Task: estimate the r2SCAN result for NaCuCl₂ [#62].
Answer: electron effective mass along the c axis 0.48 m0, me* along a 0.58 m0 and conduction-band effective mass along b 0.74 m0

Q: What does r2SCAN+rVV10 give for RbSrBr2Cl [Cmcm]?
A: The calculated Eg (direct) is 5.22 eV.

Q: What does r2SCAN give for hafnia (HfO₂) [#12]?
A: The nearest-neighbour Hf–O distance is 2.04 Å.

Task: estimate the r2SCAN result for V₂AuSn [#139].
Answer: 400–700 nm absorption cross section per volume of a sphere in water in the small-particle limit 11 μm²/μm³ and 700–1350 nm absorption cross section per volume of a sphere in water in the small-particle limit 4.7 μm²/μm³

Q: What does r2SCAN shifted to the HSE06 gap give for Pb6O(BO3)3F [Pbcm]?
A: The real part of the refractive index for E ∥ a at 589 nm is 2.07, the real part of the refractive index for E ∥ b at 589 nm is 2.16 and the refractive index n in the crystallographic c direction at λ = 589 nm is 2.13.

Q: What does r2SCAN give for PdCuAu [#107]?
A: The Pd 4d PDOS per atom integrated over occupied states is 9.5, the occupied Pd 4d band centre relative to EF is -2.35 eV, the Cu 3d PDOS per atom integrated over occupied states is 9.8, the occupied Cu 3d band centre relative to EF is -2.25 eV, the Au 5d PDOS per atom integrated over occupied states is 9.7 and the occupied Au 5d band centre relative to EF is -4.36 eV.

Task: estimate the r2SCAN result for SrLaPt [#123].
Answer: ωp 3.46 eV, vF,rms 4.88 ×10⁵ m/s, ρ0λ product 21.5 ×10⁻¹⁶ Ω m², minimum plasma frequency 2.88 eV, largest principal value of ωp 3.72 eV and product of resistivity and electron mean free path along the most favourable axis 19.2 ×10⁻¹⁶ Ω m²

Task: estimate the r2SCAN result for NaLiLu₂F₈ [#63].
Answer: E_above_hull 9 meV/atom, cohesive energy (E_coh) 5.50 eV atom⁻¹ and ρ 6.08 g/cc

Task: estimate the r2SCAN result for Ag4AuO4 [I4/m].
Answer: calculated band gap including spin-orbit coupling 0.00 eV

Q: What does r2SCAN give for Hf₄PS₅ [#12]?
A: The nearest-neighbour Hf–S distance is 2.52 Å and the nearest-neighbour Hf–P distance is 2.53 Å.

Task: estimate the r2SCAN result for CsHg₂ [#74].
Answer: average Bader volume per Cs atom 39.7 Å^3 and average Bader volume per Hg atom 37.6 Å^3

Task: estimate the r2SCAN result for LiY₃S₄ [#221].
Answer: unscreened intraband plasma energy 4.99 eV, lowest plasmon energy 2.27 eV, interband transition threshold 1.40 eV, width of the transparency window above the plasmon 1.91 eV, LSPR quality factor −ε′/ε″ (λ = 633 nm) 1.1 and solar energy absorption of an opaque layer 48 %

Task: estimate the r2SCAN result for ZnPt2AuO6 [Cmmm].
Answer: density of states at the Fermi energy including spin-orbit interaction 0.28 per eV per atom

Task: estimate the r2SCAN+rVV10 result for C17H13FN2OS [P-1].
Answer: nearest-neighbour H–N distance 1.02 Å, nearest-neighbour C–H distance 1.08 Å, nearest-neighbour C–O distance 1.22 Å, first-neighbor distance r(C–C) 1.35 Å, nearest-neighbour C–F distance 1.35 Å and nearest-neighbour C–N distance 1.35 Å

Task: estimate the r2SCAN result for Ti2Pt8Si [Immm].
Answer: Ti-3d N(EF) per eV per Ti atom 0.23, Pt-5d N(EF) per eV per Pt atom 0.18 and Si-3p N(EF) per eV per Si atom 0.082

Task: estimate the r2SCAN result for BaRhSn [P213].
Answer: principal component of the electric field gradient at the barium site -0.66 ×10²¹ V/m², quadrupole asymmetry parameter for barium 0.00, Ba quadrupolar coupling constant CQ (absolute value) 3.74 MHz, highest ν_NQR(Ba) 1.87 MHz, principal component of the electric field gradient at the rhodium site 4.64 ×10²¹ V/m² and quadrupole asymmetry parameter for rhodium 0.00